{"formula": "gaseous MnCp(C2Me2)(CO)", "case": "name: (2-butyne)(carbonyl)(cyclopentadienyl)manganese", "xc": "ωB97X-D3(BJ)", "remark": "a ground state's spin is unsure", "shortest distance from the central manganese atom to a ligand carbon atom [Å]": 1.791, "maximum Mn–C distance (central atom to ligand) [Å]": 2.263, "C-Mn-C2Me2 angle [degrees]": 96, "C–Mn–Cp bond angle [°]": 123, "C2Me2-Mn-Cp angle [degrees]": 141}